Q: What does HSE06 give for neutral antisite Si on the Zn sublattice (site 2 of 3) in La<sub>2</sub>Zn<sub>4</sub>Al<sub>3</sub>Si [P-4m2, no. 115] (40-atom cell, from the pure elements) (remark: doubtful: it includes the strain energy of another functional's geometry)?
A: The formation enthalpy is 0.12 eV.

Task: estimate the HISS+SOC result for In<sub>5</sub>AsSb<sub>4</sub> (100) [I-4, no. 82] (15.2 Å film).
Answer: calculated direct band gap 1.140 eV

Task: estimate the HSE06 result for the neutral Ar interstitial in Cs<sub>3</sub>RbAg<sub>2</sub>Bi<sub>2</sub> [Pm, no. 6] (32-atom cell, from the pure elements) (remark: doubtful: it includes the strain energy of another functional's geometry).
Answer: formation enthalpy 1.02 eV

Q: What does PBEsol+D3(BJ) give for SrCF (010) [C2/m, no. 12] (10.2 Å film) (remark: doubtful: it includes the strain energy of another functional's geometry)?
A: The surface energy per unit area is 0.84 J m-2.

Task: estimate the HSE06 result for In<sub>3</sub>GaAlSb<sub>5</sub> [Imm2, no. 44].
Answer: calculated electronic band gap 0.61 eV

Q: What does LDA give for the (11-20) surface of KZnSb [P-6m2] (11.2 Å film)?
A: The electron affinity χ is 3.27 eV.

Task: estimate the r2SCAN+SOC result for the (010) surface of TiTaAl4 [Cmcm] (6.1 Å film).
Answer: surface energy per unit area 1.90 J m-2

Q: What does r2SCAN+rVV10 give for a 2D slab of Sn<sub>3</sub>GeS<sub>4</sub>Se<sub>4</sub> [Pm, no. 6] (2 layers)?
A: The electron affinity χ is 5.42 eV.

Task: estimate the optB86b-vdW result for MgAuBiTe<sub>3</sub> [P2<sub>1</sub>/m, no. 11] (remark: doubtful: it includes the strain energy of another functional's geometry).
Answer: formation energy -0.31 eV per atom

Q: What does HISS give for HfTi<sub>2</sub>Al<sub>4</sub> (101) [I4/mmm, no. 139] (8.3 Å film)?
A: The average DOS within approximately ±0.2 eV of the Fermi level is 0.431 states/eV per atom.

Task: estimate the HSE06 result for a thin (100)-oriented layer of YPd<sub>2</sub>Au<sub>8</sub> (about 7 Å thick (on the ordered crystal's own axes)).
Answer: calculated electronic band gap 0.00 eV

Q: What does SevenNet-l3i5 (machine-learned potential) give for KIrS2 [R3m]?
A: The bulk modulus K is 64 GPa.

Q: What does GGA-PBEsol give for neutral antisite Pd on the Pt sublattice in Ba<sub>4</sub>PtPd<sub>2</sub> [I-42d, no. 122] (28-atom cell, from the pure elements)?
A: The formation enthalpy is 0.48 eV.

Q: What does HSE06 give for an As atom occupying a Si lattice site (next to 4 Mo, 1 Si and 4 Ti) in Ti<sub>2</sub>Mo<sub>3</sub>Si<sub>4</sub> [P2<sub>1</sub>/c, no. 14] (1 in 16)?
A: The substitution energy E<sub>sub</sub> is 0.57 eV.

Q: What does HSE06 give for KPtF<sub>6</sub> (potassium hexafluoroplatinate(V)) [R-3m, no. 166] (remark: doubtful: the run may have ended in a false, metastable or unconverged electronic or spin state)?
A: The average DOS within approximately ±0.4 eV of the Fermi level is 0.667 states/eV per atom.

Task: estimate the HSE06 result for Nb<sub>3</sub>MoAl<sub>4</sub> [I4mm, no. 107].
Answer: calculated electronic band gap 0.00 eV

Task: estimate the GGA-PBEsol result for a (100) film of Sc4TiAs5 (about 8 Å thick ({310} on the underlying cubic axes), with Mg for the outermost Sc).
Answer: average DOS within approximately ±0.2 eV of the Fermi level 0.168 states/eV per atom

Q: What does r²SCAN give for the (100) surface of MnAu2Ag6 [C2/m] (11.7 Å film)?
A: The surface energy per unit area is 1.10 J m-2.

Task: estimate the mBEEF result for Au substituting for Ni in Ni2SiO4 [Fd-3m] (1 in 16).
Answer: net spin magnetization integrated over the cell 31 μ_B and maximum local spin moment 1.673 μ_B

Q: What does SG4 give for Zn<sub>2</sub>CdTe<sub>3</sub> (100) [Cmc2<sub>1</sub>, no. 36] (19.7 Å film)?
A: The IP is 5.12 eV.

Task: estimate the GGA-PBEsol result for monoclinic KRbSb2S4 [C2, monoclinic].
Answer: calculated largest spacing between adjacent energy levels near the Fermi level 1.503 eV and calculated E<sub>LUMO</sub> − E<sub>HOMO</sub> 1.503 eV

Q: What does r²SCAN give for a Re atom occupying a Cd lattice site in wurtzite cadmium selenide [P6<sub>3</sub>mc, no. 186] (1 in 18)?
A: The cell length a is 4.338 Å, the lattice parameter c is 7.079 Å, the average of the 4 shortest interatomic distances from the doping site is 2.421 Å and the lattice volume change on a per-atom basis is -0.528 %.

Q: What does r²SCAN give for ScFeAl<sub>2</sub> [P4/mmm, no. 123] (remark: doubtful: it relaxed to a cell whose proportions differ from the given one's by over 8%)?
A: The average DOS within approximately ±0.4 eV of the Fermi level is 0.497 states/eV per atom, the spin polarization near the Fermi level is -6.83 % and the maximum local spin moment is 2.331 μ_B.

Task: estimate the r2SCAN+rVV10 result for MnSb<sub>4</sub>Se<sub>7</sub> [C2/m, no. 12] (remark: not the ground state).
Answer: maximum local spin moment 4.500 μ_B